HgZnSn2P4 in I-4 / a learned potential, on slabs that it relaxed and DFT didn't / mean surface energy γ of the equilibrium morphology (slabs relaxed by ML force field, not by DFT): 0.90 J/m² / area fraction of the dominant facet family in the Wulff shape (MLIP-relaxed slabs, no DFT relaxation): 17 % / equilibrium morphology flatness from MLFF-optimised slabs without DFT re-optimisation: 1 / Wulff shape elongation (MLIP-relaxed slabs, no DFT relaxation): 1.09 / Wulff particle sphericity Ψ (surface slabs relaxed by a machine-learning force field, not DFT): 0.97
Fe in Fmmm / a learned potential, on slabs that it relaxed and DFT didn't / mean surface energy γ of the equilibrium morphology (slabs relaxed by ML force field, not by DFT): 1.89 J/m² / area fraction of the dominant facet family in the Wulff shape (MLIP-relaxed slabs, no DFT relaxation): 41 % / equilibrium morphology flatness from MLFF-optimised slabs without DFT re-optimisation: 1.24 / Wulff shape elongation (MLIP-relaxed slabs, no DFT relaxation): 1.05 / Wulff particle sphericity Ψ (surface slabs relaxed by a machine-learning force field, not DFT): 0.92